{"formula": "[ScCl2(H2O)5]+ in water", "case": "pentagonal bipyramid, 2S+1 = 1", "xc": "ωB97M-V/SMD//B3LYP-D4 with no outer waters", "minimum Sc–Cl Wiberg bond order": 0.64, "maximum Sc–Cl bond order (Wiberg)": 0.79, "min. Sc–O(aqua) Wiberg bond order (WBO)": 0.27, "maximum scandium–water bond order (Wiberg)": 0.34}